Computed values

rev-vdW-DF2 predicts that the elementary step HI* + * → H* + I* on Ir(111) with 5.8 I/nm² pre-adsorbed (1.03 nm² cell) (remark: this method missed its lab check on clean surfaces' barriers; any barrier to entering the layer is left out) has an energy of the transition state relative to the gas-phase reactant of -0.68 eV.
optB88-vdW//rev-vdW-DF2 predicts that the loss of one H atom from adsorbed N2H4 to the Ru(0001) surface, leaving NH2NH* and H*, at a CH2CHCH2 precoverage of 2.9 per nm² (1.02 nm² cell) (remark: the same calculation in rev-vdW-DF2 missed its lab check on clean surfaces' barriers; any barrier to entering the layer is left out) has an energy of the transition state relative to the gas-phase reactant of -0.33 eV.
RPBE//rev-vdW-DF2 gives the loss of one H atom from adsorbed Rh(CH2CHCH2)(CO)2 to the Rh(211) surface, leaving Rh(CH2CHCH)(CO)2* and H*, at a CH2CHCH2 precoverage of 1.9 per nm² (1.07 nm² cell) an energy of the transition state relative to the gas-phase reactant of -0.52 eV and an energy of the transition state less that on the clean surface, both relative to the gas of 1.34 eV.
r2SCAN+rVV10//rev-vdW-DF2 gives the reaction HCOOH* → COOH* + H* on Mo(321) precovered with 10.8 F per nm² (1.11 nm² cell) (remark: the same calculation in rev-vdW-DF2 missed its lab check on clean surfaces' barriers; any barrier to entering the layer is left out) an energy of the transition state relative to the gas-phase reactant of -0.24 eV.
RPBE//rev-vdW-DF2 predicts that the surface reaction SiHCl3* → SiCl3* + H* over NiSi(111) (Ni/Si termination) at a Me-amd coverage of 1.9 per nm² (1.54 nm² cell, Me-amd: N,N'-dimethylacetamidinate) (remark: the layer rearranges into a higher form than its reference, and a lower one may exist; the search may have missed a lower arrangement of the layer; any barrier to entering the layer is left out) has an energy of the transition state relative to the gas-phase reactant of 0.46 eV.
r2SCAN+rVV10//rev-vdW-DF2 gives SiH3CH3* dissociation into SiH2CH3* and H* on Si-terminated TaSi2(10-12) with 7.9 preadsorbed Br atoms per nm² (1.53 nm² cell) (remark: the same calculation in rev-vdW-DF2 missed its lab check on clean surfaces' barriers; the layer has a lower arrangement that the search missed; the surface itself rearranges; the layer rearranges into a higher form than its reference, and a lower one may exist; may include a further rebuilding of the surface; only an estimate, as no saddle converged) an energy of the transition state relative to the gas-phase reactant of 0.96 eV and an energy of the transition state less that on the clean surface, both relative to the gas of 1.80 eV.
rev-vdW-DF2 gives the elementary step Al(CH3)2Cl* → Al(CH3)2* + Cl* over Al/Ir-terminated IrAl(110) with 3.9 Al adatoms per nm² (1.02 nm² cell) (remark: this method missed its lab check on clean surfaces' barriers) an energy of the transition state relative to the gas-phase reactant of -1.36 eV.
optB88-vdW//rev-vdW-DF2 gives the reaction CoCp(CO)2* → Co(cyclo[CCHCHCHCH])(CO)2* + H* on Si-terminated CoSi2(111) precovered with 6.1 Co per nm² (1.49 nm² cell) (remark: the same calculation in rev-vdW-DF2 missed its lab check on clean surfaces' barriers) an energy of the transition state relative to the gas-phase reactant of -2.31 eV and an energy of the transition state less that on the clean surface, both relative to the gas of -1.94 eV.
RPBE//rev-vdW-DF2 gives SiH3N(CH3)2* → SiH2N(CH3)2* + H* on O-precovered, Si-terminated tetragonal WSi2(112) (12.9 O/nm²) (1.24 nm² cell) (remark: the surface itself rearranges; may include a further rebuilding of the surface; any barrier to entering the layer is left out) an energy of the transition state relative to the gas-phase reactant of 1.29 eV.
RPBE//rev-vdW-DF2 gives the reaction ScCp2Cl* → ScCp2* + Cl* on Al/Sc-terminated Al3Sc(111) precovered with 2.5 (Cp) per nm² (2.03 nm² cell) (remark: the surface itself rearranges; any barrier to entering the layer is left out) an energy of the transition state relative to the gas-phase reactant of 1.32 eV.
r2SCAN+rVV10//rev-vdW-DF2 predicts that the reaction Cu(P(CH3)3)(Cp)* → Cu(cyclo[CCHCHCHCH])(P(CH3)3)* + H* on Al-terminated θ-CuAl2(001) precovered with 21.9 Cu per nm² (1.83 nm² cell) (remark: the same calculation in rev-vdW-DF2 missed its lab check on clean surfaces' barriers; the layer has a lower arrangement that the search missed; the surface itself rearranges; the layer is metastable) has an energy of the transition state relative to the gas-phase reactant of -1.90 eV and an energy of the transition state less that on the clean surface, both relative to the gas of -1.11 eV.
RPBE//rev-vdW-DF2 gives the surface reaction SiH2I2* → SiHI2* + H* on silicon-terminated NiSi2(111) precovered with 7.8 CO/nm² (1.15 nm² cell) (remark: the layer has a lower arrangement that the search missed; the surface itself rearranges; counts from the reactant's rearranged layer; the top may be too high, as its layer is in a higher form than the reactant's; the layer is metastable) an energy of the transition state relative to the gas-phase reactant of 1.37 eV.
optB88-vdW//rev-vdW-DF2 predicts that the reaction AlH3(N(CH3)3)* → AlH3* + N(CH3)3* on Al-terminated Al3Ta(110) precovered with 7.2 CH3 per nm² (1.4 nm² cell) (remark: the same calculation in rev-vdW-DF2 missed its lab check on clean surfaces' barriers; the layer rearranges into a lower form than its reference; only an estimate, as no saddle converged) has an energy of the transition state relative to the gas-phase reactant of -0.03 eV and an energy of the transition state less that on the clean surface, both relative to the gas of 0.95 eV.
rev-vdW-DF2 gives the reaction SiH2I2* → SiHI2* + H* on Si-terminated C54-TiSi2(111) precovered with 3.7 N(CH3)2 per nm² (1.36 nm² cell) (remark: this method missed its lab check on clean surfaces' barriers) an energy of the transition state relative to the gas-phase reactant of 0.57 eV.
rev-vdW-DF2 gives the reaction Al(EtCp)(CH3)2* → Al(EtCp)(CH3)* + CH3* on Al/Ru-terminated RuAl(110) (remark: this method missed its lab check; the top lies below the separated reactants or products) an energy of the transition state relative to the gas-phase reactant of -3.16 eV.
optB88-vdW//rev-vdW-DF2 predicts that Si2Cl6* dissociation into SiCl2SiCl3* and Cl* on Si-terminated Mo3Si(110) with 14.8 preadsorbed F atoms per nm² (1.35 nm² cell) (remark: the same calculation in rev-vdW-DF2 missed its lab check on clean surfaces' barriers; the layer has a lower arrangement that the search missed; the surface itself rearranges; counts from the reactant's rearranged layer; the top may be too high, as its layer is in a higher form than the reactant's; may include a further rebuilding of the surface; a lower path may have been missed) has an energy of the transition state relative to the gas-phase reactant of 1.87 eV.